Simulation summary

HSE06 predicts that UCuAs2 in No. 129 has an electronic DOS in a window of about ±0.2 eV centered on the Fermi energy of 0.301 states/eV per atom, a spin polarization near EF of 43.52 % and a maximum site-projected spin moment of 2.029 Bohr magnetons.

BEEF-vdW predicts that a FeCo4Ni8(100) slab in No. 12 (11.6-Å-thick slab) has an electronic DOS in a window of about ±0.2 eV centered on the Fermi energy of 1.163 states/eV per atom, a spin polarization near EF of -77.26 % and a maximum site-projected spin moment of 2.677 Bohr magnetons.

LDA gives Ti2NiAs in P21/m an electronic DOS in a window of about ±0.2 eV centered on the Fermi energy of 0.897 states/eV per atom.

PBEsol predicts that HfPdNiAl in P-3m1 has an electronic DOS in a window of about ±0.2 eV centered on the Fermi energy of 0.552 states/eV per atom, a Voigt–Reuss–Hill shear modulus of 62.88 GPa, a Hill Young's modulus EH of 167.7 GPa, an elastic tensor component C11 of 260.1 GPa, an elastic tensor component C12 of 131.9 GPa and an elastic tensor component C13 of 116.5 GPa.

PBEsol gives a La4In2O(100) slab in No. 139 (7.3-Å-thick slab) an electronic DOS in a window of about ±0.2 eV centered on the Fermi energy of 1.369 states/eV per atom.

optB88-vdW gives a (100) thin film of Sc4Ga2O (~8 Å thick, indexed on the ordered crystal's axes, outermost Sc replaced by Y) an electronic DOS in a window of about ±0.2 eV centered on the Fermi energy of 0.669 states/eV per atom.

HSE06 predicts that the (010) surface of TiAlV2C4 in C2/m (5.9 Å film) has an electronic DOS in a window of about ±0.2 eV centered on the Fermi energy of 0.279 states/eV per atom.

BEEF-vdW predicts that Ru2IrO6 in No. 164 has an electronic DOS in a window of about ±0.2 eV centered on the Fermi energy of 0.355 states/eV per atom.